With HSE06 hybrid DFT, we obtain for SnTi2ZrRa4O12 in R3m a ΔHf of -2.9 eV per atom.